DFT-PBEsol run on Co2AuSn4(10-11) surface (R-3m), 10.7 Å film finished: surface energy σ = 1.06 J/m^2
hybrid DFT (HSE06) run on Zr5Se4(110) surface (I4/m), 21.9 Å film finished: N(E) within ~0.2 eV of EF = 0.446 states/eV per atom
DFT (r2SCAN) run on In2ZrTe3 (C2/m), (010) surface, 6.4 Å film finished: mean nearest-neighbour distance = 2.956 Å, slab thickness between the outermost nuclei = 4.909 Å, shortest interatomic contact = 2.829 Å
hybrid DFT (HSE06) run on gahnite (zinc aluminate), As-on-Al substitution (AsAl), 1 in 16 finished: theoretical widest gap in the density of states around EF = 4.006 eV, theoretical energy separation between the highest filled and lowest empty states = 4.006 eV
GW (G0W0@r2SCAN) run on K2NaInAs2 (C2/c) finished: theoretical widest gap in the density of states around EF = 1.385 eV, theoretical energy separation between the highest filled and lowest empty states = 1.385 eV
DFT (r2SCAN) run on IrCo4Ag3(11-20) surface (P3m1), 4.0 Å film (remark: doubtful) finished: spin polarization near the Fermi level = -34.95 %
DFT-PBEsol run on ScTi7In2C4P2 (Cm), close pair finished: N(E) within ~0.4 eV of EF = 0.516 states/eV per atom, defect–defect interaction energy (negative if attractive) = 0.236 eV
DFT (r2SCAN) run on NiCu2Sn4 (C2/m), (001) surface, 10.3 Å film finished: work function φ = 4.36 eV
DFT (r2SCAN) run on ordered PbS0.5Se0.25Te0.25 (Pm), neutral S-on-Se antisite (SSe), 32-atom cell, from the pure elements (remark: doubtful: it includes the strain energy of another functional's geometry) finished: formation energy = 0.06 eV
DFT-PBEsol run on BaTa4O6 (P4/mmm) finished: mean atomic volume = 12.9 Å3/atom
hybrid DFT (HSE06) run on hafnium diboride (HfB2) (P-3m1), S-on-B substitution (SB), 1 in 36 finished: substitutional energy = 5.55 eV
DFT (r2SCAN) run on NbMo8(110) surface (I4/mmm), 6.7 Å film finished: work function φ = 4.74 eV
r2SCAN+D3(BJ)-ATM run on Engel's salt (KMgH9C2O10), neutral Li interstitial defect (Li_{i}), 46-atom cell, from the pure elements (remark: doubtful: it includes the strain energy of another functional's geometry) finished: formation energy = 0.86 eV
r2SCAN+rVV10+SOC run on skutterudite IrP3 (Im-3), Pb substituting for P, 1 in 24 finished: substitutional energy = 3.09 eV
DFT-PBEsol run on thallium hexafluorogermanate (Tl2GeF6) (Fm-3m), (110) surface plane, 12.0 Å film finished: theoretical Eg = 4.72 eV
hybrid DFT (HSE06) run on Be3CdZn2Te6 (P3m1), As-on-Te substitution (AsTe) (site 2 of 6), 1 in 24 (remark: doubtful: it includes the strain energy of another functional's geometry) finished: substitutional energy = 1.30 eV
DFT-PBEsol run on ScCuSSe (C2/m) (remark: without LO-TO splitting) finished: top zone-centre optical mode = 311 1/cm
hybrid DFT (HSE06) run on Ti3RhCo2Ir6 (P2/m) finished: ΔHf = -0.63 eV atom⁻¹
r2SCAN+D3(BJ) run on OsOCl2 (Immm), N substituting for O, 1 in 9 finished: lattice constant a = 3.593 Å, lattice parameter b = 3.687 Å, c lattice constant = 11.12 Å, mean dopant–neighbour distance over the 2 closest atoms = 1.780 Å, volume change per atom = 0.065 %
HISS run on La2Rh4ZnGa3 (P-4m2), neutral vacancy on the Ga sublattice (VGa) (4-fold site), 30-atom cell (remark: doubtful: the cell's symmetry or starting geometry may have kept it from a lower structure) finished: N(E) within ~0.4 eV of EF = 0.345 states/eV per atom
MN12-SX run on CsMgTlF4 (I4mm) finished: theoretical Eg = 5.29 eV
r2SCAN+D3(BJ)-ATM run on Ti4InC2P (P-6m2), Mg substituting for Ti (site 2 of 2), 1 in 16 finished: substitutional energy = 2.23 eV
optB88-vdW run on Al3In5P8 (C2/m) (remark: doubtful: it includes the strain energy of another functional's geometry) finished: ΔHf = -0.06 eV atom⁻¹
hybrid DFT (HSE06) run on Ti4Ir3, (10-10) slab, about 13 Å thick, with Hf for the outermost Ti finished: N(E) within ~0.2 eV of EF = 0.416 states/eV per atom
DFT (r2SCAN) run on Cd3Hg2STe4 (P1), (010) surface, 6.7 Å film finished: ionisation energy = 5.43 eV
PET-MAD-S 1.6 (machine-learned potential) run on rock-salt PbSe (Fm-3m), Li substituting for Pb, 1 in 16 finished: substitutional energy = -0.95 eV
hybrid DFT (HSE06) run on orthorhombic BaCu2Se2(001) surface, 21.3 Å film finished: ionisation energy = 3.43 eV
PBE0-1/3 run on cadmium germanium nitride (CdGeN2) (I-42d) finished: theoretical widest gap in the density of states around EF = 3.471 eV, theoretical energy separation between the highest filled and lowest empty states = 3.471 eV
r2SCAN+SOC run on HfWSi (Pnma) finished: N(E) within ~0.4 eV of EF = 0.347 states/eV per atom
hybrid DFT (HSE06) run on SrCuInSeS2 (Cmc21) (remark: doubtful: it includes the strain energy of another functional's geometry) finished: E_mix (ref. SrCuInS3 and SrCuInSe3, both Cmcm) = -3.82 meV/atom
HSEsol run on CsCl-type RhIn (Pm-3m), Cd substituting for In, 1 in 16 finished: N(E) within ~0.4 eV of EF = 0.341 states/eV per atom
DFT (r2SCAN) run on W2RuPt(100) surface (I4/mmm), 7.8 Å film finished: work function φ = 4.77 eV